optB88-vdW//rev-vdW-DF2 predicts that an adlayer of Al(CH3) on Al/Cu-terminated θ-CuAl2(101) (1.41 nm² cell) (remark: not checked against measurements) has an adlayer formation energy per adsorbate at 0.7/nm², with bulk Al, gaseous CH4 and gaseous H2 as reference states of 0.17 eV, an adlayer formation energy per adsorbate at 4.3/nm², with bulk Al, gaseous CH4 and gaseous H2 as reference states of 0.07 eV, an adlayer formation energy per adsorbate at 5.7/nm², with bulk Al, gaseous CH4 and gaseous H2 as reference states of 0.03 eV, an adlayer formation energy per adsorbate at 7.1/nm², with bulk Al, gaseous CH4 and gaseous H2 as reference states of 0.04 eV, an adlayer formation energy per adsorbate at 8.5/nm², with bulk Al, gaseous CH4 and gaseous H2 as reference states of 0.12 eV and an adlayer formation energy per adsorbate at 9.9/nm², with bulk Al, gaseous CH4 and gaseous H2 as reference states of 0.25 eV.
rev-vdW-DF2 gives C2H5-covered Al/Ru-terminated RuAl(110) (simulation cell of 1.01 nm² in the surface plane) (remark: not checked against measurements) an average formation energy per adsorbate at a coverage of 7.9 nm⁻², relative to gas-phase CH4 and H2 of 1.38 eV and an average formation energy per adsorbate at a coverage of 8.9 nm⁻², relative to gas-phase CH4 and H2 of 1.64 eV.
rev-vdW-DF2 predicts that an adlayer of CN on Al/Cu-terminated η2-CuAl(001) (axes b < c < a) (1.23 nm² cell) (remark: not checked against measurements; lies above a mixture of thinner and denser layers in rev-vdW-DF2) has an average formation energy per adsorbate at a coverage of 4.9 nm⁻², relative to gas-phase CH4, NH3 and H2 of 2.17 eV.
r2SCAN+rVV10//rev-vdW-DF2 predicts that layer of O adatoms on the (100) surface of Rh (simulation cell of 1.16 nm² in the surface plane) has a mean formation energy per adsorbate at 0.9 per nm², against O2(g) of -2.32 eV and a mean formation energy per adsorbate at 2.6 per nm², against O2(g) of -2.32 eV.
r2SCAN+rVV10//rev-vdW-DF2 predicts that an adsorbed layer of CH3O on Al-terminated NiAl(100) (simulation cell of 1.0 nm² in the surface plane) (remark: not checked against measurements; the surface itself rearranges; at best metastable in rev-vdW-DF2; may be far too high, as forms that rebuild the surface were set aside) has an average formation energy per adsorbate at a coverage of 13.1 nm⁻², relative to gas-phase CH4, H2O and H2 of 0.30 eV.
RPBE//rev-vdW-DF2 gives an adlayer of hfac on Ir(100) (1.86 nm² cell, hfac: hexafluoroacetylacetonate) (remark: not checked against measurements) an adsorbate formation energy, averaged over the adlayer at 0.5/nm², with respect to H2O(g), CH4(g), HF(g) and H2(g) of 11.25 eV, an adsorbate formation energy, averaged over the adlayer at 1.1/nm², with respect to H2O(g), CH4(g), HF(g) and H2(g) of 11.27 eV, an adsorbate formation energy, averaged over the adlayer at 1.6/nm², with respect to H2O(g), CH4(g), HF(g) and H2(g) of 11.35 eV, an adsorbate formation energy, averaged over the adlayer at 2.1/nm², with respect to H2O(g), CH4(g), HF(g) and H2(g) of 11.73 eV and an adsorbate formation energy, averaged over the adlayer at 2.7/nm², with respect to H2O(g), CH4(g), HF(g) and H2(g) of 12.10 eV.
RPBE//rev-vdW-DF2 predicts that an adlayer of MeCp on Al-terminated D023-ZrAl3(110) (1.47 nm² cell) (remark: not checked against measurements; lies above a mixture of thinner and denser layers in rev-vdW-DF2) has an average formation energy per adsorbate at a coverage of 3.4 nm⁻², relative to gas-phase CH4 and H2 of 7.47 eV.
r2SCAN+rVV10//rev-vdW-DF2 gives an adlayer of N(CH3)2 on Al-terminated Ni2Al3(10-11) (1.21 nm² cell) (remark: not checked against measurements; the surface itself rearranges; may be far too high, as forms that rebuild the surface were set aside) an average formation energy per adsorbate at a coverage of 6.6 nm⁻², relative to gas-phase CH4, NH3 and H2 of 1.92 eV.